{"formula": "adlayer of CHC on the Si-terminated (111) surface of NiSi2", "case": "1.15 nm² cell", "xc": "RPBE//rev-vdW-DF2", "remark": "not checked against measurements; the surface itself rearranges; at best metastable in rev-vdW-DF2; lies above a mixture of thinner and denser layers in rev-vdW-DF2", "mean reaction energy per adsorbate for forming the adlayer from CH4(g) and H2(g), at 11.3 nm⁻² [eV]": 4.52}